CoTi2WN5 (space group P-1)
functional: r2SCAN meta-GGA
maximum magnetic moment on an individual atom: 1.79 μB
energy of the lowest non-ferromagnetic order relative to the ferromagnetic state: -15 meV per magnetic atom